DFT results

- Sc8Ni2Ir (C2/m): DFT-r2SCAN C44 36.5 GPa, C55 25.7 GPa, C66 36.1 GPa, C15 -2.6 GPa, C25 0.8 GPa, C35 -4.1 GPa
- monoclinic IrZn₁₃ (No. 12): DFT-r2SCAN C46 -3.1 GPa
- monoclinic CuRhSr₃ (No. 11): DFT-r2SCAN C46 -3.1 GPa
- orthorhombic TiO(SO₄)·H₂O (No. 19): DFT-r2SCAN C44 17.0 GPa, C55 24.8 GPa, C66 38.3 GPa